First-principles data

r²SCAN run on ScMgZnGa (F-43m) (remark: metallic, and in good metals electrons carry most of the heat) finished: K/μ = 1.55, P-wave velocity V_P = 5.32 km s⁻¹, transverse speed of sound = 3.13 km s⁻¹, Debye velocity = 3.47 km s⁻¹, Debye temp. = 396 K, minimum lattice thermal conductivity κ_min = 0.94 W/m·K